Computed values

Ni4Y2Ge3Sb in No. 115 by DFT (r2SCAN) -> number of 4d electrons per yttrium atom in filled states 2.1, band center ε_4d − EF of occupied Y states -2.81 eV, number of 3d electrons per nickel atom in filled states 8.9, band center ε_3d − EF of occupied Ni states -2.14 eV, number of 4s electrons per germanium atom in filled states 1.4, band center ε_4s − EF of occupied Ge states -9.18 eV